According to ωB97X-D3(BJ), gas-phase ligand exchange between AlH2(CH3) and BH3 to form AlH3 and BH2CH3 has a r(Al–H) for the bond formed in the first product of 1.59 Å, a Mayer's bond order for the new aluminum-hydrogen bond in the first-listed product of 0.95, a charge on Al in the first product from Hirshfeld population analysis of 0.49 e, a r(B–C) for the bond formed in the second product of 1.56 Å, a Mayer bond order of the new B-C bond in the second product of 1.16 and a Hirshfeld charge of the boron atom in the second product of 0.18 e.
According to ωB97X-D3(BJ), gas-phase ligand exchange between RhHF5 and AlH3 to form RhH2F4 and AlH2F has a reacting Al-H bond distance in reactant 2 of 1.59 Å, a Mayer bond index for the Al-H bond that reacts in the second reactant of 0.95 and a q_Hirshfeld(Al) in reactant 2 of 0.49 e.